Calculated properties

Formula	System	Functional	Remark	Thermochemical threshold energy at 0 K [eV]
capture of a free electron by vapor-phase SnCl2(NH2) with dissociation to SnCl2⁻ + NH2	-	PBE0-D3(BJ)//ωB97X-D3(BJ)	not checked against measurements	-0.33
gas-phase dissociative electron attachment e⁻ + WF5(OSiMe3) → WF5 + OSiMe3⁻	-	r2SCAN-D4//ωB97X-D3(BJ)	not checked against measurements	2.11
ionizing electron–Fe(CO)(NO) collision producing Fe(NO) + CO⁺ + 2e in the gas phase	-	B2GP-PLYP-D3(BJ)//ωB97X-D3(BJ)	not checked against measurements; a ground state's spin is unsure	15.22
the gas-phase dissociative electron attachment e⁻ + TaCl4(dmp) → TaCl4⁻ + dmp	dmp: 3-dimethylaminopropyl	B2GP-PLYP-D3(BJ)//ωB97X-D3(BJ)	not checked against measurements; a ground state's spin is unsure	1.71
gas-phase negative ion formation via e⁻ + GeH(GeH3) → Ge(GeH3) + H⁻	-	CCSD(T)//ωB97X-D3(BJ)	not checked against measurements	2.18
gas-phase dissociative electron attachment e⁻ + CH2=CF → CF + CH2⁻	parent molecule: 1-fluorovinyl radical	CCSD(T)//ωB97X-D3(BJ)	not checked against measurements	4.66
gas-phase dissociative ionization e⁻ + Sn(nBu)Cl3 → Sn(nBu)Cl2⁺ + Cl + 2 e⁻	-	PBE0-D3(BJ)//ωB97X-D3(BJ)	not checked against measurements	10.97
WCl2Br2⁻ formation by electron attachment to gas-phase WCl2Br3 with loss of a neutral bromine atom	-	B2GP-PLYP-D3(BJ)//ωB97X-D3(BJ)	not checked against measurements	0.16
GeH(GeH3)⁻ formation by electron attachment to gas-phase GeH2(GeH3) with loss of a neutral hydrogen atom	-	B2GP-PLYP-D3(BJ)//ωB97X-D3(BJ)	not checked against measurements	0.90
Cl-atom loss on electron ionization of gaseous CoCl2(C2H4) (products: CoCl(C2H4)⁺ + Cl + 2 e⁻)	-	CCSD(T)//ωB97X-D3(BJ)	not checked against measurements	11.24
the gas-phase dissociative electron attachment e⁻ + AuCl → Au⁻ + Cl	-	CCSD(T)//ωB97X-D3(BJ)	not checked against measurements	0.60
the gas-phase dissociative ionization e⁻ + LaOBr → LaBr⁺ + O + 2 e⁻	-	CCSD(T)//ωB97X-D3(BJ)	not checked against measurements	13.52